V_O near the amorphous-Al2O3/SnO(001) interface, interface 2, depth 2.6 Å into a-Al2O3, 3 aluminum neighbors | HISS (remark: one site in one model; one charge is only metastable; the same calculation in HSE06 missed its lab check) | (+1/0) charge transition level above the VBM of SnO: -0.05 eV